formula; system; theory; remark; cation layer 7–8 spacing (numbering from the +P face) [Å]
free-standing (101) slab of polar orthorhombic (Pca21) ZrO₂ with 8 cation layers; polar axis c, with 2 × (F⁻ added on the positive face and O replaced by F on the negative face) per 37 Å² cell; r2SCAN+rVV10; not checked against measurements; 1.689